With PET-OMAD-S (machine-learned potential), we obtain for a sheet of Mg2Zn2Br7Cl an E_mix (reference: MgZnBr4 and MgZnCl4 sheets of the same type) of 4.599 meV atom⁻¹.

With PET-OMAD-S (machine-learned potential), we obtain for a sheet of MgZnBrCl3 an E_mix (reference: MgZnBr4 and MgZnCl4 sheets of the same type) of -2.145 meV atom⁻¹.